First-principles data

When a single Cu adatom at a close-packed step of V(110) is calculated with RPBE (remark: the same calculation in r2SCAN+rVV10 missed its lab check on barriers; the program warned about an electronic state), the activation energy for adatom hopping on the upper terrace is 0.201 eV, the activation energy for hopping down over the step edge, starting at the upper edge is 0.659 eV and the step-edge exchange barrier for downward transport, referenced to the adatom at the upper edge is 0.469 eV.
We ran DFT (PBEsol) on a single Ni adatom at a close-packed step of W(110) (remark: the same calculation in r2SCAN+rVV10 missed its lab check on barriers) and found that its activation energy for adatom hopping on the upper terrace is 0.528 eV, its ledge diffusion barrier, hopping at the foot of the step is 0.541 eV, its activation energy for hopping down over the step edge, starting at the upper edge is 0.853 eV and its ES barrier for descent by hopping, E_saddle(step) − E_saddle(terrace) is 0.500 eV.
When a single In adatom at a B step (with a triangular microfacet) of Ir(111) is calculated with RPBE (remark: the same calculation in r2SCAN+rVV10 missed its lab check on barriers), the activation energy for adatom hopping on the upper terrace is 0.042 eV, the ledge diffusion barrier, hopping at the foot of the step is 0.213 eV, the activation energy for hopping down over the step edge, starting at the upper edge is 0.126 eV and the ES barrier for descent by hopping, E_saddle(step) − E_saddle(terrace) is 0.019 eV.
When a single Pt adatom at a close-packed step of Au(100) is calculated with RPBE (remark: the same calculation in r2SCAN+rVV10 missed its lab check on barriers; the adatom is metastable, as it's lower once it enters or rearranges the surface), the activation energy for adatom hopping on the upper terrace is 1.036 eV, the ledge diffusion barrier, hopping at the foot of the step is 0.576 eV, the activation energy for hopping down over the step edge, starting at the upper edge is 1.211 eV, the ES barrier for descent by hopping, E_saddle(step) − E_saddle(terrace) is 0.092 eV, the step-edge exchange barrier for downward transport, referenced to the adatom at the upper edge is 0.230 eV and the E_ES (exchange), descent saddle relative to terrace saddle is -0.889 eV.
We ran RPBE on a single Nb adatom at an A step (with a square microfacet) of Ru(0001) (remark: the same calculation in r2SCAN+rVV10 missed its lab check on barriers) and found that its activation energy for adatom hopping on the upper terrace is 0.444 eV, its ledge diffusion barrier, hopping at the foot of the step is 0.835 eV, its activation energy for hopping down over the step edge, starting at the upper edge is 0.849 eV, its ES barrier for descent by hopping, E_saddle(step) − E_saddle(terrace) is 0.751 eV, its step-edge exchange barrier for downward transport, referenced to the adatom at the upper edge is 0.289 eV and its E_ES (exchange), descent saddle relative to terrace saddle is 0.190 eV.
We ran RPBE on an isolated Al atom adsorbed at the B-type ledge of Zn(0001) (triangular microfacet geometry) (remark: the same calculation in r2SCAN+rVV10 missed its lab check on barriers; the adatom is metastable, as it's lower once it enters or rearranges the surface; probably depends on the cell's size) and found that its activation energy for adatom hopping on the upper terrace is 0.105 eV, its ES barrier for descent by hopping, E_saddle(step) − E_saddle(terrace) is 0.283 eV and its E_ES (exchange), descent saddle relative to terrace saddle is -0.168 eV.
When a single Al adatom at an A step (with a square microfacet) of Os(0001) is calculated with DFT (PBEsol) (remark: the same calculation in r2SCAN+rVV10 missed its lab check on barriers), the activation energy for adatom hopping on the upper terrace is 0.192 eV, the ledge diffusion barrier, hopping at the foot of the step is 0.813 eV, the activation energy for hopping down over the step edge, starting at the upper edge is 0.164 eV and the ES barrier for descent by hopping, E_saddle(step) − E_saddle(terrace) is 0.085 eV.
We ran RPBE on a single Ir adatom at a type-A step edge (square microfacet) of Hf(0001) (remark: the same calculation in r2SCAN+rVV10 missed its lab check on barriers; the slab's magnetism may be an artefact) and found that its activation energy for adatom hopping on the upper terrace is 0.427 eV, its activation energy for hopping down over the step edge, starting at the upper edge is 0.871 eV, its ES barrier for descent by hopping, E_saddle(step) − E_saddle(terrace) is 0.421 eV, its step-edge exchange barrier for downward transport, referenced to the adatom at the upper edge is 0.795 eV and its E_ES (exchange), descent saddle relative to terrace saddle is 0.345 eV.